## Rb2OsF8 in Imm2
r2SCAN results
cohesive energy with SOC: 3.84 eV/atom